Calculated properties

PBE+D3 run on AgAlCl4 (C2/m), 2D sheet, 2-layer-thick film finished: ionization energy = 6.46 eV
DFT (PBE) run on AgAu (P4/mmm) finished: volume = 17.8 Å³/atom